crystalline Ti3TaN4 on amorphous Al2O3 | r²SCAN (remark: a learned potential made the glass; this method failed its lab check) | EWF: 3.215 eV
scandium antimonide (100)/lutetium monosulfide (100) interface | r2SCAN+rVV10 | work per unit area to separate the interface into two free surfaces: 0.95 J/m^2 | smallest cross-interface atomic separation: 3.01 Å | V_CPD: 1.91 eV
titanium disilicide (111) [Fddd] on a tin monosulfide (100) substrate | r2SCAN+rVV10 with HSE06 band edges (remark: this method failed a lab check: a barrier's change between two metals on one substrate) | electron injection barrier: 0.72 eV | hole injection barrier: 0.50 eV
zirconium pentatelluride (010) on a BaAu₂P₄(011) substrate | r2SCAN+rVV10 with HSE06 band edges (remark: this method failed a lab check: a barrier's change between two metals on one substrate) | electron injection barrier: 0.66 eV | hole injection barrier: 0.10 eV
junction between barium titanate and SrZr₀.₅Hf₀.₅O₃, coherently strained to (001)-oriented BaTiO₃ | a dielectric-dependent hybrid with spin–orbit coupling (remark: this method failed a lab check: barrier for electrons) | conduction band offset (second layer relative to the first layer): 2.108 eV
yttrium oxyfluoride (0001)/silicon(111) interface | r2SCAN+rVV10 | smallest cross-interface atomic separation: 3.34 Å
Cmcm LaRh(010) on Cmcm BaCu4S3(010) | r2SCAN+rVV10 with HSE06 band edges (remark: this method failed a lab check: a barrier's change between two metals on one substrate) | electron injection barrier: -0.10 eV | hole injection barrier: 0.97 eV
a-Al₀.₈Si₀.₂O₀.₉₇N₀.₄₂/gallium nitride | r2SCAN with hybrid band edges (remark: a learned potential made the glass; this method failed a lab check: barrier for electrons) | conduction band offset (insulator relative to the semiconductor): 2.471 eV